Computed values

| Formula | Space group | System | Method | Remark | Defect formation energy [eV] |
|---|---|---|---|---|---|
| trigonal SnPtS3Te | P3m1 | neutral tellurium vacancy defect (v_Te), 24-atom cell, from the pure elements | r2SCAN+rVV10 | - | 0.3 |
| triclinic Ag7Al | P-1 | neutral boron interstitial defect (B_i), 24-atom cell, Ag-rich | SevenNet-l3i5 (machine-learned potential) | - | 2.0 |
| MnSb4Se7 | C2/m | neutral Cu interstitial, 36-atom cell, from the pure elements | DFT-LDA | not the ground state; doubtful: it includes the strain energy of another functional's geometry | 0.4 |
| trigonal Sc3Sb2S | P-3m1 | neutral sulfur vacancy defect (v_S), 24-atom cell, from the pure elements | PET-OMat-S (machine-learned potential) | - | 4.2 |
| Sr2CaPd3Sb4 | P-4m2 | neutral Sb vacancy (site 2 of 3), 30-atom cell, from the pure elements | r2SCAN+SOC | doubtful: it includes the strain energy of another functional's geometry | 0.9 |
| orthorhombic Sc2InN3 | Pmmm | neutral nitrogen vacancy defect (v_N) (site 4 of 4), 48-atom cell, from the pure elements | PET-OMat-S (machine-learned potential) | - | 3.8 |
| Hf2Ni3CuAl2 | P3m1 | neutral Ni interstitial, 32-atom cell, from the pure elements | r2SCAN+rVV10 | doubtful: it includes the strain energy of another functional's geometry | 0.1 |
| rhombohedral Ti2WTa2C5 | R3m | neutral carbon vacancy defect (v_C) (next to 3 Ta and 3 W), 40-atom cell, from the pure elements | HSE06 hybrid DFT | doubtful: it includes the strain energy of another functional's geometry | -0.4 |
| hexagonal MgPbSSe | P-6m2 | neutral antisite lead on the selenium sublattice (Pb_Se), 32-atom cell, from the pure elements | r2SCAN+rVV10 | doubtful | 3.5 |
| monoclinic Ba2Zr6O13 | C2/m | neutral oxygen vacancy defect (v_O) (site 1 of 7), 42-atom cell, from the pure elements | SevenNet-0 (machine-learned potential) | doubtful: it relaxed to a cell whose proportions differ from the given one's by over 8% | 5.7 |
| cubic IrPt7 | Fm-3m | neutral iridium vacancy defect (v_Ir), 32-atom cell, Pt-rich | r2SCAN meta-GGA | - | 1.1 |
| tetragonal Mg2Y3Ag | P4/mmm | neutral antisite magnesium on the yttrium sublattice (Mg_Y) (14-fold site), 24-atom cell, from the pure elements | DFT (PBEsol) | - | 0.2 |
| cubic BaAgAlH6 | F-43m | neutral silver vacancy defect (v_Ag), 36-atom cell, from the pure elements | MACE-MPA-0 (machine-learned potential) | - | -0.9 |
| triclinic PbSnS2 | P-1 | neutral tin vacancy defect (v_Sn), 32-atom cell, from the pure elements | HSE06 hybrid DFT | doubtful: it includes the strain energy of another functional's geometry | 0.5 |
| MgSc2SnN4 | Pmm2 | neutral N vacancy (next to 2 Mg, 2 Sc and 1 Sn), 32-atom cell, from the pure elements | HSE06 hybrid DFT | doubtful: it includes the strain energy of another functional's geometry | 2.2 |
| rhombohedral InMn2GaO6 | R3 | neutral indium vacancy defect (v_In), 40-atom cell, from the pure elements | r2SCAN meta-GGA | - | 3.7 |
| hexagonal Y4ZnN3 | P63/mmc | neutral yttrium vacancy defect (v_Y) (6-fold site), 48-atom cell, from the pure elements | HSE06 hybrid DFT | doubtful: it includes the strain energy of another functional's geometry | 4.4 |
| orthorhombic TaNb7N5 | Amm2 | neutral niobium vacancy defect (v_Nb) (site 1 of 4), 26-atom cell, from the pure elements | BEEF-vdW | doubtful: it includes the strain energy of another functional's geometry | 2.5 |
| monoclinic Y3Sc4InN8 | Cm | neutral antisite scandium on the yttrium sublattice (Sc_Y) (site 1 of 3), 32-atom cell, from the pure elements | r2SCAN+D3(BJ) | - | -0.5 |
| tetragonal LaRuRhAs2 | I-4m2 | neutral lanthanum vacancy defect (v_La), 25-atom cell, from the pure elements | HSE06 hybrid DFT | doubtful: it includes the strain energy of another functional's geometry | 3.6 |
| orthorhombic Sn3GeO8 | Pmmm | neutral oxygen vacancy defect (v_O) (site 1 of 4), 24-atom cell, from the pure elements | SCAN | doubtful: it includes the strain energy of another functional's geometry | 4.7 |
| orthorhombic Sc5As4Se | Immm | neutral scandium vacancy defect (v_Sc) (site 1 of 3), 30-atom cell, from the pure elements | r2SCAN+D3(BJ) | - | 4.0 |
| tetragonal Pd14SnSb | P4/mmm | neutral antisite tin on the palladium sublattice (Sn_Pd) (site 4 of 5), 32-atom cell, from the pure elements | MACE-MPA-0 (machine-learned potential) | - | -2.1 |
| MgNi4P2 | P42/mnm | neutral P-on-Ni antisite, 28-atom cell, from the pure elements | AM05 | doubtful: it includes the strain energy of another functional's geometry | 1.4 |
| ZrNbSi2As2 | P4mm | neutral Si interstitial, 24-atom cell, from the pure elements | r2SCAN meta-GGA | - | 2.9 |
| orthorhombic MgSc2In | Cmcm | neutral magnesium vacancy defect (v_Mg), 32-atom cell, from the pure elements | HSE06 hybrid DFT | doubtful: it includes the strain energy of another functional's geometry | 1.4 |
| orthorhombic AuTlSb | Pna21 | neutral antisite thallium on the antimony sublattice (Tl_Sb) (site 2 of 2), 24-atom cell, from the pure elements | rev-vdW-DF2 | doubtful: it includes the strain energy of another functional's geometry | 0.5 |
| cubic SrPd4In | F-43m | neutral antisite strontium on the indium sublattice (Sr_In), 24-atom cell, from the pure elements | SevenNet-l3i5 (machine-learned potential) | - | -1.0 |
| Mg2Pd3As2 | C2/m | neutral As vacancy, 28-atom cell, from the pure elements | LAK | doubtful: it includes the strain energy of another functional's geometry | 0.7 |
| monoclinic YAu8Al4 | C2/m | neutral hydrogen interstitial defect (H_i), 26-atom cell, from the pure elements | r2SCAN meta-GGA | - | 0.8 |
| orthorhombic Zr2Ti3N5 | Immm | neutral antisite titanium on the zirconium sublattice (Ti_Zr), 50-atom cell, from the pure elements | r2SCAN meta-GGA | - | -0.1 |
| TaPd5Al | P4/mmm | neutral Al vacancy, 28-atom cell, from the pure elements | r2SCAN meta-GGA | - | 2.4 |